Nb2CN (P3m1)
functional: PET-OMat-S (machine-learned potential)
lowest optical phonon at the zone centre (negative if imaginary): 119.4 cm⁻¹